First-principles data

- Co2PdNi3 (space group #156): PET-OMat-S (machine-learned potential) lowest zone-centre optic mode frequency (negative when imaginary) 65.99 cm-1
- HfTiSi2 (space group #31), ε_biax = -1.5% in the (001) plane: PET-OMAD-S (machine-learned potential) strain energy per atom 6.993 meV per atom, average of the two in-plane principal stresses (tension taken as positive) -4.917 GPa
- PdNi6In5 (space group #44): DFT-PBEsol unit-cell edge length a 5.112 Å, lattice parameter b 8.634 Å, lattice constant c 8.881 Å, crystal density 8.749 g/cm^3, average nearest-neighbor distance ⟨dNN⟩ 2.555 Å, shortest Ni–X distance (X in the first shell) 2.526 Å
- ZrTi5N6 (space group C2/m): DFT (r2SCAN) D(E) averaged from about 0.4 eV below to about 0.4 eV above EF 0.389 states/eV per atom
- In5BN6 (space group P31m): PET-OMat-S+D3(BJ) (machine-learned potential) incompressibility 146 GPa
- SnWSe4 (space group #156), P = 4 GPa: rev-vdW-DF2 atomic volume 21.6 A^3/atom
- manganese metal (Mn) (space group #213): DFT (LDA) D(E) averaged from about 0.4 eV below to about 0.4 eV above EF 1.466 states/eV per atom
- ZrCo6Ge3Si3 (space group P-6m2), +2.4% biaxial strain in the (0001) plane, other dimensions held: DFT (r2SCAN) (remark: doubtful) strain energy per atom 17.63 meV per atom
- Ba2SnTiO6 (space group P4/mmm), +3% uniaxial strain along [100]: DFT-PBE atomic volume 14.1 A^3/atom
- ThRh2Si2 (space group #139), ε_biax = +2.4% in the (100) plane: DFT (r2SCAN) lattice constant c 10.36 Å, crystal density 9.373 g/cm^3, average nearest-neighbor distance ⟨dNN⟩ 2.561 Å, shortest Si–X distance (X in the first shell) 2.407 Å, longest Si–neighbour distance in the first coordination sphere 2.555 Å, perpendicular strain ε⊥ along the (100) normal -2.084 %
- CsKGe2Br6 (space group #6), [100] axis strained uniaxially by -2%: DFT-PBEsol atomic volume 34.3 A^3/atom
- W3MoCrN5 (space group #156), [0001] axis strained uniaxially by -1%: DFT-PBEsol (remark: doubtful) largest on-site spin moment 0.649 Bohr magnetons